Simulation summary

compound, case, functional, remark, result
SiO₂-on-silicon system with (110) substrate orientation, Si atom (bonded to 1 O at 1.66 Å and 3 Si at 2.32 to 2.35 Å; 4.3 Å from the defect's centre; 1.1 Å into the Si from the interface) at interstitial H (charge -1; 2.6 Å into the Si from the interface) in a stack, PBEsol ΔSCF on HSE06 geometries, atoms' shifts narrowly missed their lab check; one small model of the interface; the frozen core made Si's shifts 12% too large in test molecules, binding-energy shift of the Si 2p photoemission line from its mean position in the defect-free Si interior 0.22 eV; initial-state contribution to the Si 2p core-level shift relative to the mean line position inside the defect-free Si -0.15 eV; final-state relaxation part of the Si 2p chemical shift vs. the average line inside defect-free silicon 0.37 eV
a-SiO₂ between two TiN(001) contacts (1.7 extra O/nm²), "Si atom (bonded to 2 O at 1.63 to 1.71 Å, 1 N at 1.76 Å and 1 Si at 2.56 Å; 1.4 Å from the defect's centre; 2.0 Å into the amorphous SiO2 from the electrode's outer plane) at an O vacancy (2.0 Å into the amorphous SiO2 from the electrode's outer plane) in a stack", PBEsol ΔSCF on r²SCAN geometries, atoms' shifts narrowly missed their lab check; one small model of the interface; the frozen core made Si's shifts 12% too large in test molecules, "XPS binding-energy shift of Si 2p from the same atom's defect-free value -0.68 eV; Si 2p core-level shift in the initial-state approximation, with respect to the same atom in the absence of the defect -0.23 eV; final-state component of the Si 2p CLS vs. the same atom in the defect-free cell -0.45 eV"
Hf₀.₅Zr₀.₅O₂ on Si(001) with an interfacial SiO₂ layer, Si atom (bonded to 1 O at 1.68 Å and 3 Si at 2.39 to 2.49 Å; 1.3 Å from the defect's centre; 0.3 Å into the Si from the Si/SiO2 interface at the channel's upper face) at an O vacancy (charge 0; 0.1 Å into the amorphous SiO2 from the Si/SiO2 interface at the channel's upper face) in a stack, PBEsol ΔSCF on HSE06 geometries, atoms' shifts narrowly missed their lab check; one small model of the interface; the frozen core made Si's shifts 12% too large in test molecules, "XPS binding-energy shift of Si 2p from the same atom's defect-free value -0.60 eV; Si 2p core-level shift in the initial-state approximation, with respect to the same atom in the absence of the defect -0.19 eV; final-state component of the Si 2p CLS vs. the same atom in the defect-free cell -0.41 eV"
zircon (ZrSiO₄), "nearest-neighbor Vac_O–Hᵢ pair, charge -3, atom: Si with 3 O at 1.74 to 1.77 Å and 1 H at 1.76 Å, 1.3 Å from the defect", PBEsol ΔSCF on r²SCAN geometries, such values missed their lab check; the frozen core may make Si's shifts 10 to 20% too large, Si 2p core-electron binding energy shift (ΔCEBE) relative to the pristine lattice -2.69 eV
SiO2 on 4H-SiC(11-20), Si atom (bonded to 3 C at 1.86 to 1.97 Å; 1.8 Å from the defect's centre; 7.1 Å into the 4H-SiC from the interface) at a C vacancy (charge 0; 6.9 Å into the 4H-SiC from the interface) in a stack, HSE06 ΔSCF, atoms' shifts narrowly missed their lab check; one small model of the interface; the frozen core made Si's shifts 12% too large in test molecules, Si 2p CLS vs. the mean BE inside defect-free 4H-SiC -0.42 eV
SiO₂/Si₀.₇₅Ge₀.₂₅(001) strained to Si, Si atom (bonded to 3 Si at 2.33 to 2.34 Å and 1 Ge at 2.39 Å; 2.9 Å from the defect's centre; 7.8 Å into the Si0.75Ge0.25 from the interface) at interstitial H (charge +1; 8.1 Å into the Si0.75Ge0.25 from the interface) in a stack, r²SCAN ΔSCF on HSE06 geometries, atoms' shifts narrowly missed their lab check; one small model of the interface; the alloy is an ordered stand-in; the frozen core made Si's shifts 12% too large in test molecules, Si 2p XPS peak shift towards higher binding energy from the mean peak position inside defect-free Si₀.₇₅Ge₀.₂₅ 0.30 eV
SiO₂/Si₀.₅Ge₀.₅(001) strained to Si, Si atom (bonded to 3 O at 1.63 to 1.65 Å and 1 Si at 2.47 Å; 1.4 Å from the defect's centre; 5.9 Å into the amorphous SiO2 from the other interface) at an O vacancy (charge 0; 5.6 Å into the amorphous SiO2 from the interface) in a stack, HSE06 ΔSCF, atoms' shifts narrowly missed their lab check; one small model of the interface; the alloy is an ordered stand-in; the frozen core made Si's shifts 12% too large in test molecules; includes this model's interface dipole, Si 2p XPS peak shift towards higher binding energy from the mean peak position inside defect-free Si₀.₅Ge₀.₅ 3.59 eV
all-amorphous Hf₀.₅Zr₀.₅O₂-on-SiO₂ stack, Si atom (bonded to 4 O at 1.58 to 1.65 Å; 3.3 Å from the defect's centre; 0.7 Å into the amorphous SiO2 from the interface) at interstitial H (charge -1; 0.5 Å into the amorphous SiO2 from the interface) in a stack, PBEsol ΔSCF on HSE06 geometries, atoms' shifts narrowly missed their lab check; one small model of the interface; includes a wider rearrangement of the stack; the frozen core made Si's shifts 12% too large in test molecules, EB − ⟨EB⟩ for Si 2p (average taken inside the amorphous SiO₂ without the defect) -0.69 eV; initial-state part of ΔEB(Si 2p) w.r.t. the mean EB of interior sites in amorphous SiO₂ with the defect absent -0.26 eV; final-state shift ΔEFS(Si 2p) vs. the mean line inside a-SiO₂ without the defect -0.43 eV
amorphous SiO2 on amorphous InGaZnO4 (model 2), Si atom (bonded to 4 O at 1.57 to 1.77 Å; 2.7 Å from the defect's centre; 5.1 Å into the amorphous SiO2 from the interface) at an O vacancy with added H (charge +3; 4.6 Å into the amorphous SiO2 from the interface) in a stack, HSE06 ΔSCF, atoms' shifts narrowly missed their lab check; one small model of the interface; includes a wider rearrangement of the stack; atoms move off their sites; the passivant doesn't stay bonded at the defect; the frozen core made Si's shifts 12% too large in test molecules, EB − ⟨EB⟩ for Si 2p (average taken inside the amorphous SiO₂ without the defect) 2.30 eV
Si₃N₄/GaN (polar faces), Si atom (bonded to 4 N at 1.70 to 1.87 Å; 3.1 Å from the defect's centre; 2.3 Å into the amorphous Si3N4 from the interface at the Ga face (0001) of GaN) at an N dangling bond (backed by two Si) (charge +1; 3.6 Å into the amorphous Si3N4 from the interface at the Ga face (0001) of GaN) in a stack, PBEsol ΔSCF on HSE06 geometries, atoms' shifts narrowly missed their lab check; one small model of the interface; the frozen core made Si's shifts 12% too large in test molecules, EB − ⟨EB⟩ for Si 2p (average taken inside the amorphous Si₃N₄ without the defect) 0.50 eV; initial-state part of ΔEB(Si 2p) w.r.t. the mean EB of interior sites in amorphous Si₃N₄ with the defect absent 0.54 eV; final-state shift ΔEFS(Si 2p) vs. the mean line inside a-Si₃N₄ without the defect -0.04 eV
sinoite (Si₂N₂O), "nearest-neighbor C_N–C_N pair, charge +2, atom: Si with 1 O at 1.58 Å, 1 N at 1.65 Å and 2 C at 1.75 to 1.94 Å, 1.8 Å from the defect", r²SCAN ΔSCF, such values missed their lab check; the frozen core may make Si's shifts 10 to 20% too large, Si 2p core-electron binding energy shift (ΔCEBE) relative to the pristine lattice 1.03 eV; initial-state term of ΔEB(Si 2p) (defective minus perfect crystal) 1.41 eV; final-state contribution to the Si 2p core-level shift relative to the perfect crystal -0.38 eV
Si₃N₄-on-silicon system with (001) substrate orientation, Si atom (bonded to 1 H at 1.56 Å and 3 Si at 2.30 to 2.37 Å; bonded to the added H; 2.7 Å into the Si from the interface) at interstitial H (charge +1; 2.2 Å into the Si from the interface) in a stack, HSE06 ΔSCF, atoms' shifts narrowly missed their lab check; one small model of the interface; the frozen core made Si's shifts 12% too large in test molecules, binding-energy shift of the Si 2p photoemission line from its mean position in the defect-free Si interior 0.72 eV